Relaxed structures from a DFT study of interstitial H near the interface of nitrided SiO2 on Si0.75Ge0.25(110) strained to Si

They can include metastable forms and reference structures, such as a clean host or a free molecule. Learned potentials proposed many of the starting structures, and made any amorphous part.

A periodic cell (Ge48H9N16O136Si262, charge +1), relaxed in HSE06:
471
Lattice="10.8886 11.5491 0 -10.8886 11.5491 0 -0.7137 -0.4219 31.6983" pbc="T T T"
Si 1.36 7.777 0.501
Si 1.359 19.327 0.515
Si 2.528 5.644 0.674
Si 2.526 17.194 0.679
Si -2.925 5.51 0.925
Si -4.189 7.491 0.91
Si 6.702 7.491 0.906
Si -8.068 9.544 0.886
Si 2.82 9.544 0.879
Si -4.336 11.334 0.93
Si 6.555 11.334 0.928
Si -3.129 13.316 0.864
Si 7.759 13.318 0.865
Si -2.921 17.06 0.925
Si -2.919 9.451 1.031
Si 7.972 9.451 1.031
Si -9.637 11.351 0.996
Si 1.251 11.351 0.991
Si 1.075 3.86 1.097
Si -8.54 13.439 1.07
Si 2.346 13.439 1.07
Si -4.367 15.244 1.149
Si 1.073 15.41 1.099
Si 6.518 15.243 1.151
Ge -0.094 7.607 2.575
Ge -0.083 19.157 2.612
Si -1.571 1.781 2.708
Si 3.792 5.719 2.729
Si -1.571 13.328 2.708
Si 3.783 17.273 2.74
Si -1.567 5.694 2.826
Si -1.562 17.245 2.826
Si -0.291 3.755 2.945
Ge -5.576 7.536 2.865
Ge 5.316 7.536 2.862
Si -6.925 9.498 2.898
Si -1.533 9.514 2.901
Si 3.972 9.501 2.887
Si -5.659 11.426 2.877
Si -0.167 11.421 2.883
Si 5.232 11.432 2.873
Si 10.722 11.423 2.888
Si -7.097 13.291 2.929
Si 3.79 13.293 2.928
Si -0.292 15.303 2.948
Si -1.529 21.062 2.9
Ge -5.781 15.289 3.003
Ge 5.102 15.295 3.005
Si 2.507 5.667 4.703
Si 1.152 7.567 4.657
Si -2.931 13.352 4.671
Si 7.957 13.361 4.671
Si 2.501 17.225 4.719
Si 1.135 19.116 4.724
Si 1.151 3.753 4.791
Si -2.904 5.681 4.78
Si 6.618 7.553 4.849
Ge -8.369 9.495 4.802
Ge -2.918 9.504 4.846
Ge 2.525 9.503 4.786
Ge 7.981 9.507 4.844
Si 1.096 11.413 4.846
Si -4.299 11.462 4.788
Si 6.602 11.464 4.776
Si -4.246 15.297 4.825
Si 1.147 15.308 4.798
Si 6.627 15.3 4.835
Si -2.893 17.23 4.779
Si -4.282 7.552 4.859
Si -9.795 11.407 4.853
Ge -8.415 13.329 4.882
Ge 2.473 13.337 4.882
Si 3.926 5.643 6.62
Si -0.226 7.599 6.583
Ge -1.608 1.779 6.682
Si -1.561 5.682 6.707
Si 3.938 9.522 6.729
Si 5.305 11.427 6.747
Ge -1.607 13.341 6.683
Si -5.578 15.297 6.747
Si -1.561 17.246 6.711
Si 3.887 17.205 6.657
Si -0.202 19.147 6.691
Ge -0.185 3.749 6.753
Si -5.657 7.581 6.755
Si 5.252 7.581 6.75
Si -6.988 9.509 6.765
Si -1.568 9.505 6.81
Si -5.605 11.408 6.759
Si -0.227 11.402 6.758
Si 10.664 11.392 6.768
Ge -6.974 13.363 6.832
Ge 3.914 13.364 6.832
Ge -0.184 15.31 6.764
Si 5.288 15.316 6.758
Si -1.568 21.042 6.811
Si 1.371 7.607 8.301
Ge 2.586 5.6 8.614
Ge 2.525 17.215 8.637
Si 1.141 19.161 8.64
Si 1.147 3.704 8.722
Ge -2.94 5.684 8.662
Si -4.335 7.613 8.707
Si 6.576 7.612 8.701
Si -8.345 9.486 8.687
Si -2.935 9.497 8.727
Si 2.603 9.547 8.662
Si 7.968 9.505 8.732
Ge -9.735 11.427 8.715
Si -4.275 11.425 8.702
Ge 1.143 11.438 8.708
Si 6.617 11.421 8.702
Si -2.941 13.348 8.68
Si 7.948 13.349 8.68
Si -4.285 15.269 8.688
Si 1.157 15.264 8.731
Si 6.599 15.265 8.688
Ge -2.924 17.223 8.671
Si -8.363 13.372 8.773
Si 2.526 13.378 8.773
H 0.428 7.632 9.591
Si -1.584 1.791 10.613
Si 3.894 5.703 10.607
Si -5.661 7.595 10.645
Si 5.25 7.596 10.638
Si -7.05 9.473 10.648
Si -1.583 13.349 10.613
Si -0.184 15.237 10.648
Ge -5.655 15.284 10.643
Ge 5.23 15.288 10.642
Si 3.878 17.244 10.601
Si -0.165 19.186 10.617
Si -0.219 -0.12 10.673
Si -0.176 3.676 10.655
Ge -1.587 5.602 10.686
Si 3.853 9.464 10.653
Si -1.637 9.581 10.691
Ge -5.667 11.418 10.674
Si -0.213 11.44 10.681
Ge 5.226 11.422 10.674
Si -7.055 13.359 10.708
Si 3.834 13.357 10.708
Ge -1.517 17.219 10.658
Si -1.566 21.061 10.658
Si -0.406 7.634 10.962
Ge 2.488 5.661 12.534
Si -2.944 13.347 12.537
Si 7.944 13.343 12.537
Ge 2.483 17.227 12.534
Si 1.143 3.683 12.589
Si -4.356 7.602 12.594
Si 6.555 7.603 12.588
Si -8.364 9.516 12.596
Si 2.53 9.533 12.597
Ge 7.968 9.514 12.642
Si -9.722 11.423 12.578
Si 1.167 11.433 12.588
Si -4.291 15.246 12.592
Si 1.143 15.243 12.579
Si 6.574 15.223 12.603
Ge -2.946 17.217 12.638
Si 1.118 19.187 12.589
Ge -2.991 5.652 12.683
Si 1.152 7.636 12.689
Ge -2.967 9.529 12.687
Si -4.33 11.479 12.672
Si 6.584 11.455 12.659
Si -8.363 13.329 12.661
Si 2.525 13.34 12.661
Ge -1.61 1.797 14.507
Si -0.241 3.742 14.474
Ge 3.934 5.657 14.498
Si -5.642 7.649 14.54
Si 5.26 7.649 14.529
Si -6.997 9.563 14.523
Si 3.903 9.562 14.523
Ge -11.063 11.398 14.55
Ge -1.61 13.356 14.508
Si -5.656 15.215 14.486
Si 5.217 15.212 14.498
Si -0.237 15.297 14.467
Ge 3.922 17.205 14.498
Si -0.221 19.148 14.537
Si -1.557 5.663 14.592
Si -0.236 7.597 14.597
Si -1.582 9.501 14.646
Ge -0.178 11.404 14.557
Si 5.291 11.436 14.645
Si -7.033 13.319 14.627
Si 3.856 13.308 14.627
Si -1.55 17.221 14.574
Si -1.577 21.042 14.628
Si -5.613 11.44 14.657
Si 1.103 3.728 16.358
Si 2.495 5.595 16.375
Ge 1.283 7.624 16.439
Si -4.229 7.669 16.421
Si 6.663 7.669 16.417
Si -4.358 15.245 16.404
Si 6.526 15.239 16.408
Si 1.104 15.276 16.353
Si 2.489 17.148 16.377
Ge 1.271 19.173 16.408
Ge -2.992 5.644 16.519
Si -8.309 9.602 16.457
Si 2.584 9.605 16.457
Ge -2.968 13.338 16.533
Ge 7.921 13.335 16.533
Si -8.471 13.369 16.517
Si 2.418 13.366 16.516
Ge -2.983 17.197 16.504
Si -2.826 9.525 16.648
Si 8.071 9.522 16.634
Si -9.785 11.422 16.562
Si 1.103 11.421 16.566
Si 6.577 11.349 16.673
Si -4.316 11.355 16.678
Si 3.92 5.644 18.184
Si -5.677 7.569 18.211
Si 5.214 7.569 18.207
Si 3.916 17.193 18.184
Si -0.167 3.782 18.3
Si -1.454 5.711 18.324
Si -5.684 15.267 18.306
Si -0.165 15.331 18.295
Si 5.202 15.267 18.309
Si -1.451 17.261 18.315
Si -1.549 1.876 18.44
Si -0.016 7.519 18.392
Si 3.739 13.336 18.45
Si -1.549 13.427 18.441
Si -0.014 19.069 18.377
Si -0.251 -0.061 18.534
Si -7.094 9.387 18.457
Si 3.797 9.387 18.459
Si -0.253 11.488 18.538
Si -7.15 13.338 18.451
Si -1.415 9.397 18.61
Si -5.826 11.448 18.56
Si 5.066 11.448 18.557
Si -1.413 20.944 18.602
O 0.941 3.984 19.516
O 0.942 15.534 19.512
O -4.562 15.557 19.511
O 6.324 15.559 19.513
O 3.191 5.857 19.642
O -8.154 8.91 19.638
O 2.733 8.907 19.635
O 3.192 17.406 19.644
H -2.406 1.935 19.655
O -4.932 7.457 19.668
O 5.957 7.459 19.665
H -2.405 13.485 19.656
O -10.171 11.793 19.824
O 0.718 11.791 19.826
O -1.826 5.939 19.934
O -1.825 17.487 19.925
N 0.645 7.105 19.991
O -2.269 9.056 19.978
N 0.647 18.655 19.979
O -2.269 20.606 19.971
O -5.271 11.961 20.075
O 5.621 11.962 20.072
N -7.734 12.97 20.106
N 3.156 12.967 20.105
Si 1.855 8.081 20.747
Si 1.854 19.63 20.744
Si -9.23 12.608 20.847
Si 1.66 12.608 20.847
Si -0.609 6.353 20.966
Si -6.276 12.847 21.044
Si 4.614 12.846 21.042
Si -0.607 17.902 20.955
Si 1.048 3.928 21.14
Si 1.048 15.477 21.137
Si -4.893 15.595 21.106
Si 5.994 15.595 21.109
Si 3.444 5.697 21.237
Si -4.974 7.144 21.247
Si 5.917 7.144 21.245
Si 3.443 17.245 21.238
O -5.942 14.404 21.314
O 4.946 14.402 21.316
O 0.898 2.354 21.486
N -5.701 5.557 21.52
Si -2.353 8.478 21.499
O 0.898 13.904 21.484
N -5.7 17.107 21.517
Si -2.35 20.027 21.491
O 1.119 9.253 21.597
O 1.117 20.8 21.596
O 2.51 4.44 21.652
O -3.47 7.337 21.728
O 2.51 15.987 21.652
O -3.468 18.886 21.723
N -0.221 4.895 21.816
N -0.221 16.446 21.811
O -3.563 3.57 21.911
N 2.829 7.177 21.899
O -1.061 7.59 21.921
O -3.562 15.12 21.909
N 2.826 18.725 21.899
O -1.058 19.138 21.911
O -5.751 8.309 22.065
O 5.14 8.31 22.064
O -8.883 11.675 22.103
O 2.008 11.677 22.105
O -2.602 9.781 22.392
O 8.291 9.78 22.387
O -6.21 12.221 22.522
O 4.68 12.216 22.519
O -2.647 12.474 22.538
O 8.241 12.471 22.535
Si -9.17 10.231 22.724
Si 1.722 10.233 22.724
Si -3.084 2.439 22.998
Si -7.075 8.14 22.979
Si 3.817 8.142 22.978
Si -3.084 13.992 22.998
O -7.798 9.556 23.249
O 3.094 9.557 23.249
Si -2.84 11.047 23.341
Si 8.05 11.044 23.338
Si -0.878 4.512 23.378
Si -0.877 16.066 23.375
O -1.714 3.113 23.563
O -1.713 14.667 23.562
O -1.899 5.664 23.865
O -10.207 10.424 23.908
O 0.683 10.426 23.908
O -4.344 11.068 23.95
O 6.545 11.063 23.946
Si -5.37 12.325 23.902
Si 5.519 12.321 23.9
O -4.406 13.673 23.942
O 6.482 13.669 23.941
O -1.896 17.219 23.862
O 0.477 4.47 24.275
O 0.479 16.025 24.271
O -6.639 7.587 24.438
O 4.252 7.589 24.438
O -1.817 10.877 24.568
O 9.071 10.875 24.567
O -4.132 6.848 24.739
O -4.129 18.398 24.737
Si -0.328 10.623 25.118
O -6.464 12.236 25.101
O 4.426 12.233 25.099
Si -0.329 22.17 25.119
Si -2.725 6.16 25.172
Si -2.723 17.709 25.17
Si -5.554 6.998 25.49
Si 5.338 6.999 25.49
Si 0.928 5.179 25.646
O 0.794 6.812 25.611
Si 0.928 16.729 25.646
O 0.794 18.362 25.616
O -6.086 5.551 25.909
O 4.804 5.551 25.907
O -1.836 7.296 25.893
O -1.836 18.842 25.899
O 0.061 0.396 25.967
O -0.203 9.299 26.047
O 0.063 11.946 25.967
O -0.206 20.848 26.049
O 2.394 4.632 26.058
H -3.005 5.032 26.067
O 2.393 16.181 26.059
H -3.004 16.576 26.059
Si -0.361 7.72 26.356
Si -0.361 19.268 26.362
O -5.892 10.145 26.527
O 5.002 10.146 26.529
Si -6.737 11.496 26.515
Si 4.153 11.495 26.514
O -0.23 4.745 26.692
O -0.231 16.29 26.69
Si 3.83 4.705 26.837
Si 3.828 16.255 26.84
O -5.341 7.759 26.916
O 5.551 7.758 26.916
O -8.257 11.063 26.925
O 2.633 11.061 26.922
O -6.222 14.879 27.06
O 4.665 14.88 27.062
Si -0.418 0.793 27.456
Si -0.417 12.342 27.457
Si -5.256 9.19 27.649
Si 5.637 9.189 27.649
O -1.902 11.699 27.606
O 8.987 11.699 27.607
O -0.433 2.372 27.712
O -6.167 12.399 27.713
O 4.72 12.4 27.712
O -0.431 13.92 27.715
O -3.732 9.674 27.879
O 7.161 9.672 27.881
O -0.254 7.464 27.951
O -0.255 19.014 27.957
Si -0.176 3.92 28.06
Si -0.176 15.47 28.06
O 3.569 5.345 28.307
Si -6.034 13.873 28.315
Si 4.852 13.874 28.316
O 3.567 16.894 28.309
Si -8.971 10.734 28.356
Si 1.92 10.733 28.353
O -10.255 11.69 28.508
O 0.635 11.687 28.506
O -9.376 9.192 28.617
O 1.516 9.19 28.612
Si -2.673 10.663 28.575
Si 8.219 10.663 28.577
O 1.274 4.161 28.707
O 1.272 15.714 28.709
O -1.269 4.533 29.082
O -6.07 9.223 29.079
O 4.821 9.222 29.078
O -1.271 16.082 29.08
Si 0.71 7.886 29.167
O -1.537 9.735 29.246
O -4.682 13.844 29.202
O 6.204 13.843 29.203
Si 0.709 19.436 29.174
O -1.532 21.287 29.249
Si 2.322 5.219 29.34
O -7.241 14.275 29.293
O 3.646 14.276 29.294
Si 2.321 16.77 29.343
O 1.759 6.712 29.478
O 1.76 18.264 29.482
O -7.91 11.054 29.554
O 2.98 11.053 29.551
O -3.435 11.551 29.687
O 7.453 11.551 29.688
O -2.285 2.397 30.007
O -2.283 13.945 30.009
Si -3.622 13.08 30.187
Si 7.265 13.08 30.187
Si -6.876 10.01 30.262
Si 4.015 10.01 30.26
Si -1.749 3.845 30.458
Si -1.748 15.395 30.457
N -0.087 8.038 30.703
H -8.185 12.536 30.724
H 2.7 12.535 30.722
N -0.087 19.587 30.712
Si -1.201 9.347 30.769
Si -7.453 14.657 30.845
Si 3.432 14.657 30.846
Si -1.2 20.897 30.773
N 2.654 4.654 30.927
N 2.651 16.203 30.931
O -2.796 4.811 31.22
O -5.895 10.879 31.203
O 4.994 10.878 31.201
O -2.797 16.361 31.217
O -7.752 9.076 31.266
O 3.136 9.075 31.261
O -0.505 3.518 31.408
H -5.798 7.114 31.419
H 5.094 7.113 31.415
N -8.268 13.289 31.4
N 2.617 13.287 31.398
O -0.504 15.071 31.408
O -2.581 8.934 31.473
O -0.556 10.663 31.474
O -6.012 14.894 31.51
O 4.873 14.892 31.512
O -2.584 20.485 31.469
O -0.556 22.213 31.479

A periodic cell (Ge48H9N16O136Si262, net moment 1 μB), relaxed in HSE06:
471
Lattice="10.8886 11.5491 0 -10.8886 11.5491 0 -0.7137 -0.4219 31.6983" pbc="T T T"
Si 1.355 7.775 0.499
Si 1.361 19.328 0.522
Si 2.532 5.648 0.677
Si 2.528 17.194 0.685
Si -2.92 5.51 0.929
Si -4.185 7.491 0.912
Si 6.707 7.492 0.912
Si -8.066 9.545 0.89
Si 2.822 9.538 0.879
Si -4.333 11.333 0.933
Si 6.557 11.336 0.931
Si -3.127 13.316 0.867
Si 7.762 13.32 0.868
Si -2.917 17.061 0.931
Si -2.914 9.45 1.031
Si 7.975 9.452 1.036
Si 1.257 11.346 0.992
Si -9.632 11.354 0.999
Si 1.081 3.863 1.099
Si -8.534 13.442 1.076
Si 2.35 13.436 1.073
Si 1.078 15.407 1.102
Si -4.364 15.245 1.151
Si 6.52 15.246 1.153
Ge -0.083 7.607 2.562
Ge -0.081 19.157 2.617
Si -1.562 1.788 2.707
Si 3.794 5.719 2.733
Si -1.563 13.323 2.707
Si 3.787 17.273 2.744
Si -1.561 5.698 2.826
Si -1.557 17.244 2.829
Si -0.284 3.761 2.947
Ge -5.572 7.536 2.869
Ge 5.318 7.537 2.865
Si -6.921 9.498 2.902
Si -1.526 9.51 2.899
Si 3.971 9.502 2.888
Si -5.655 11.427 2.88
Si -0.16 11.416 2.884
Si 5.235 11.432 2.874
Si 10.727 11.426 2.891
Si -7.092 13.291 2.934
Si 3.793 13.293 2.932
Si -1.524 21.065 2.903
Ge -5.777 15.29 3.005
Si -0.287 15.301 2.951
Ge 5.105 15.294 3.008
Si 2.51 5.673 4.708
Si 1.147 7.567 4.653
Si -2.921 13.346 4.669
Si 7.967 13.367 4.668
Si 2.504 17.224 4.723
Si 1.14 19.116 4.728
Si 1.155 3.759 4.795
Si -2.897 5.683 4.783
Ge -8.365 9.497 4.807
Ge -2.909 9.504 4.847
Ge 2.529 9.497 4.791
Ge 7.983 9.508 4.845
Si 1.101 11.408 4.849
Si -4.293 11.459 4.79
Si 6.615 11.473 4.771
Si -4.233 15.289 4.821
Si 1.151 15.306 4.802
Si 6.633 15.303 4.837
Si -2.89 17.23 4.78
Si -4.276 7.553 4.861
Si 6.621 7.553 4.854
Si -9.791 11.41 4.857
Ge -8.412 13.333 4.888
Ge 2.476 13.333 4.887
Si 3.935 5.634 6.62
Si -0.209 7.599 6.569
Ge -1.603 1.786 6.685
Si -1.557 5.694 6.711
Si 5.248 7.581 6.749
Si 3.948 9.532 6.727
Si 5.32 11.429 6.736
Ge -1.602 13.333 6.686
Si -5.564 15.295 6.738
Si -1.559 17.244 6.713
Si 3.892 17.206 6.66
Si -0.201 19.148 6.693
Ge -0.183 3.758 6.758
Si -5.65 7.581 6.76
Si -6.982 9.508 6.768
Si -1.563 9.493 6.814
Si -5.6 11.408 6.763
Si -0.223 11.393 6.762
Si 10.664 11.395 6.77
Ge -6.967 13.365 6.835
Ge 3.921 13.362 6.834
Ge -0.184 15.307 6.766
Si 5.292 15.316 6.761
Si -1.566 21.044 6.813
Si 1.408 7.605 8.219
Ge 2.59 5.609 8.591
Si 2.606 9.531 8.636
Ge 2.525 17.212 8.639
Si 1.143 19.16 8.641
Si 1.152 3.716 8.727
Ge -2.925 5.685 8.675
Si -4.324 7.613 8.711
Si 6.572 7.613 8.7
Si -8.344 9.487 8.689
Si -2.922 9.495 8.739
Si 7.966 9.505 8.732
Ge -9.732 11.43 8.716
Si -4.269 11.418 8.706
Ge 1.147 11.421 8.713
Si 6.618 11.424 8.7
Si -2.94 13.345 8.683
Si 7.949 13.351 8.682
Si -4.284 15.266 8.687
Si 1.16 15.259 8.731
Si 6.606 15.272 8.691
Ge -2.927 17.223 8.671
Si -8.366 13.379 8.772
Si 2.523 13.368 8.771
H 0.489 7.638 9.619
Si -1.581 1.799 10.614
Si 3.878 5.706 10.597
Si -5.658 7.596 10.646
Si 5.239 7.596 10.635
Si -7.047 9.473 10.649
Si 3.836 9.46 10.642
Si -1.582 13.341 10.615
Si -0.186 15.232 10.646
Ge -5.662 15.291 10.639
Ge 5.228 15.285 10.642
Si 3.881 17.244 10.601
Si -0.167 19.186 10.616
Si -0.222 -0.117 10.672
Si -0.183 3.689 10.654
Ge -1.582 5.621 10.709
Si -1.636 9.561 10.714
Ge -5.668 11.421 10.676
Si -0.221 11.425 10.679
Ge 5.218 11.413 10.669
Si -7.057 13.362 10.706
Si 3.832 13.354 10.705
Ge -1.517 17.217 10.656
Si -1.567 21.063 10.657
Si -0.39 7.636 10.97
Ge 2.478 5.676 12.531
Si -2.951 13.347 12.536
Si 7.938 13.343 12.534
Ge 2.482 17.225 12.531
Si 1.141 3.692 12.585
Si -4.353 7.603 12.596
Si 6.548 7.603 12.582
Si -8.365 9.518 12.595
Si 2.521 9.519 12.595
Ge 7.962 9.514 12.639
Si -9.723 11.426 12.576
Si 1.164 11.425 12.583
Si -4.296 15.246 12.588
Si 1.142 15.239 12.577
Si 6.564 15.222 12.61
Ge -2.952 17.217 12.635
Si 1.118 19.186 12.588
Ge -2.997 5.645 12.681
Si 1.124 7.637 12.71
Ge -2.976 9.541 12.687
Si -4.342 11.483 12.681
Si 6.578 11.454 12.654
Si -8.369 13.335 12.659
Si 2.52 13.333 12.657
Ge -1.614 1.8 14.503
Si -0.245 3.746 14.471
Ge 3.925 5.658 14.493
Si -5.644 7.649 14.537
Si 5.254 7.649 14.526
Si -6.999 9.563 14.523
Si 3.895 9.56 14.519
Ge -11.068 11.399 14.547
Ge -1.613 13.352 14.504
Si -5.663 15.218 14.485
Si 5.207 15.205 14.5
Si -0.241 15.295 14.464
Ge 3.919 17.204 14.497
Si -0.225 19.148 14.534
Si -1.561 5.667 14.591
Si -0.234 7.598 14.614
Si -1.588 9.498 14.645
Ge -0.182 11.4 14.553
Si 5.285 11.433 14.642
Si -7.043 13.325 14.629
Si 3.847 13.303 14.626
Si -1.554 17.22 14.57
Si -1.581 21.042 14.624
Si -5.625 11.448 14.662
Si 1.095 3.733 16.358
Si 2.49 5.598 16.375
Si -4.232 7.669 16.42
Si 6.659 7.669 16.414
Si -4.362 15.244 16.401
Si 6.522 15.239 16.406
Si 1.1 15.274 16.35
Si 2.485 17.146 16.375
Ge 1.267 19.173 16.405
Ge -2.994 5.644 16.519
Ge 1.276 7.625 16.456
Si -8.314 9.602 16.456
Si 2.58 9.603 16.458
Ge -2.971 13.338 16.53
Ge 7.917 13.335 16.529
Si -8.48 13.374 16.517
Si 2.411 13.361 16.515
Ge -2.987 17.197 16.5
Si -2.83 9.527 16.648
Si 8.067 9.522 16.632
Si -9.789 11.423 16.56
Si 1.097 11.417 16.565
Si 6.573 11.349 16.669
Si -4.321 11.356 16.678
Si 3.915 5.644 18.183
Si -5.681 7.568 18.207
Si 5.211 7.569 18.205
Si 3.911 17.193 18.181
Si -0.173 3.785 18.3
Si -1.459 5.714 18.329
Si -5.687 15.268 18.304
Si -0.168 15.33 18.291
Si 5.197 15.266 18.305
Si -1.456 17.259 18.312
Si -1.554 1.877 18.437
Si -0.017 7.519 18.401
Si -7.156 13.339 18.448
Si 3.736 13.334 18.445
Si -1.552 13.426 18.438
Si -0.019 19.068 18.373
Si -0.254 -0.06 18.531
Si -7.098 9.387 18.455
Si 3.793 9.387 18.459
Si -0.257 11.486 18.536
Si -1.421 9.395 18.611
Si 5.063 11.447 18.554
Si -5.831 11.45 18.558
Si -1.416 20.945 18.598
O 0.936 3.984 19.518
O 0.938 15.532 19.512
O -4.566 15.555 19.511
O 6.318 15.555 19.514
O 3.189 5.858 19.644
O -8.156 8.909 19.639
O 2.735 8.907 19.645
O 3.188 17.405 19.643
H -2.409 1.931 19.654
O -4.937 7.456 19.667
O 5.953 7.459 19.665
H -2.406 13.486 19.655
O -10.176 11.794 19.825
O 0.714 11.789 19.828
O -1.831 5.939 19.942
O -1.828 17.485 19.925
N 0.642 7.104 20.002
O -2.275 9.058 19.983
N 0.643 18.654 19.977
O -2.271 20.607 19.971
O -5.276 11.959 20.077
O 5.618 11.962 20.072
N -7.737 12.972 20.107
N 3.153 12.968 20.103
Si 1.85 19.628 20.741
Si 1.854 8.08 20.751
Si -9.234 12.608 20.846
Si 1.657 12.607 20.844
Si -0.614 6.352 20.972
Si -6.28 12.847 21.043
Si 4.61 12.845 21.04
Si -0.61 17.9 20.952
Si 1.045 3.927 21.14
Si 1.044 15.475 21.134
Si -4.896 15.595 21.105
Si 5.989 15.593 21.108
Si 3.442 5.696 21.237
Si -4.979 7.143 21.245
Si 5.915 7.144 21.243
Si 3.439 17.244 21.236
O -5.943 14.403 21.32
O 4.943 14.4 21.323
O 0.896 2.354 21.49
N -5.706 5.556 21.521
Si -2.358 8.477 21.501
O 0.896 13.902 21.485
N -5.702 17.107 21.518
Si -2.352 20.025 21.488
O 1.116 9.251 21.603
O 1.112 20.798 21.596
O 2.507 4.44 21.654
O -3.477 7.337 21.731
O 2.506 15.985 21.651
O -3.47 18.885 21.723
N -0.224 4.894 21.821
N -0.223 16.445 21.811
O -3.567 3.569 21.911
N 2.828 7.176 21.904
O -1.068 7.588 21.928
O -3.564 15.122 21.91
N 2.82 18.723 21.899
O -1.061 19.135 21.91
O -5.757 8.308 22.064
O 5.14 8.309 22.067
O -8.887 11.673 22.102
O 2.009 11.676 22.102
O -2.606 9.779 22.398
O 8.291 9.776 22.389
O -6.213 12.22 22.523
O 4.678 12.213 22.517
O -2.65 12.475 22.537
O 8.238 12.469 22.533
Si -9.174 10.229 22.721
Si 1.722 10.234 22.724
Si -3.088 2.437 22.995
Si -7.08 8.139 22.977
Si 3.817 8.141 22.979
Si -3.086 13.993 22.997
O -7.803 9.553 23.25
O 3.094 9.557 23.25
Si -2.842 11.048 23.342
Si 8.048 11.041 23.337
Si -0.881 4.507 23.381
Si -0.877 16.066 23.374
O -1.717 3.108 23.564
O -1.716 14.668 23.562
O -1.904 5.657 23.87
O -10.213 10.422 23.906
O 0.685 10.433 23.908
O 6.543 11.06 23.944
Si -5.373 12.327 23.902
Si 5.517 12.318 23.897
O -4.408 13.675 23.941
O 6.48 13.666 23.94
O -1.896 17.219 23.864
O -4.345 11.071 23.953
O 0.473 4.464 24.28
O 0.477 16.025 24.274
O -6.642 7.587 24.438
O 4.252 7.591 24.441
O -1.816 10.883 24.568
O 9.068 10.876 24.568
O -4.134 6.847 24.739
O -4.129 18.399 24.738
Si -0.327 10.627 25.117
O -6.466 12.238 25.102
O 4.425 12.231 25.098
Si -0.332 22.17 25.118
Si -2.727 6.161 25.174
Si -2.723 17.709 25.171
Si -5.556 7 25.491
Si 5.338 7 25.491
Si 0.928 5.18 25.647
O 0.792 6.812 25.606
Si 0.926 16.729 25.649
O 0.792 18.362 25.619
O -6.087 5.552 25.91
O 4.807 5.551 25.907
O -1.837 7.3 25.888
O -1.838 18.841 25.902
O 0.062 0.395 25.966
O -0.203 9.301 26.041
O 0.064 11.949 25.968
O -0.209 20.847 26.049
O 2.396 4.636 26.056
H -3.008 5.038 26.076
O 2.393 16.182 26.061
H -3.006 16.577 26.06
Si -0.361 7.722 26.353
Si -0.363 19.269 26.366
O -5.891 10.146 26.527
O 5.007 10.148 26.53
Si -6.737 11.497 26.517
Si 4.156 11.496 26.515
O -0.228 4.749 26.697
O -0.232 16.29 26.693
Si 3.831 4.705 26.838
Si 3.827 16.256 26.842
O -5.342 7.761 26.916
O 5.554 7.76 26.916
O -8.257 11.063 26.927
O 2.636 11.061 26.921
O -6.223 14.878 27.059
O 4.665 14.881 27.063
Si -0.416 0.794 27.456
Si -0.415 12.342 27.459
O -1.9 11.7 27.605
O 8.989 11.699 27.608
O -0.43 2.373 27.708
Si -5.256 9.192 27.65
Si 5.641 9.191 27.651
O -6.166 12.4 27.714
O 4.722 12.403 27.711
O -0.427 13.92 27.718
O -0.256 7.467 27.946
O -3.731 9.676 27.878
O 7.166 9.672 27.881
O -0.256 19.016 27.96
Si -0.172 3.92 28.064
Si -0.174 15.47 28.065
O 3.572 5.344 28.306
Si -6.032 13.874 28.317
Si 4.854 13.876 28.319
O 3.568 16.896 28.311
Si -8.97 10.735 28.359
Si 1.923 10.731 28.352
O -10.253 11.693 28.508
O 0.638 11.686 28.506
O -9.378 9.193 28.616
O 1.519 9.188 28.603
Si -2.672 10.665 28.576
Si 8.221 10.664 28.581
O 1.28 4.156 28.705
O 1.276 15.714 28.708
O -1.263 4.532 29.086
O -6.07 9.225 29.079
O 4.825 9.222 29.078
O -1.268 16.081 29.085
Si 0.711 7.887 29.163
O -1.534 9.738 29.243
O -4.678 13.845 29.199
O 6.206 13.844 29.203
Si 0.708 19.438 29.178
Si 2.325 5.218 29.341
O -7.238 14.276 29.294
O 3.647 14.278 29.295
Si 2.323 16.77 29.347
O -1.529 21.29 29.252
O 1.758 6.71 29.466
O 2.984 11.051 29.549
O 1.761 18.265 29.478
O -7.909 11.053 29.555
O -3.436 11.553 29.685
O 7.453 11.553 29.686
O -2.283 2.397 30.003
O -2.283 13.946 30.009
Si -3.622 13.081 30.191
Si 7.266 13.082 30.191
Si -6.874 10.01 30.266
Si 4.017 10.008 30.262
Si -1.745 3.842 30.462
Si -1.745 15.393 30.463
N -0.085 8.039 30.695
H -8.178 12.538 30.729
H 2.705 12.536 30.724
N -0.085 19.588 30.715
Si -1.198 9.348 30.768
Si -7.449 14.66 30.848
Si 3.434 14.658 30.849
Si -1.196 20.9 30.777
N 2.659 4.657 30.927
N 2.653 16.204 30.933
O -2.793 4.808 31.221
O -5.892 10.878 31.204
O 4.997 10.876 31.202
O -2.792 16.361 31.221
O -7.752 9.075 31.266
O 3.137 9.07 31.256
O -0.5 3.51 31.409
H -5.793 7.113 31.421
H 5.103 7.114 31.417
N -8.263 13.292 31.403
N 2.62 13.288 31.399
O -0.5 15.065 31.41
O -2.583 8.939 31.464
O -0.55 10.662 31.471
O -6.004 14.897 31.507
O 4.877 14.892 31.511
O -2.583 20.49 31.469
O -0.55 22.215 31.48
